Simulation summary

ZrCl3 in P63/mcm; revPBE (remark: it relaxed far from the starting structure); spin moment per Zr atom: 0.00 μB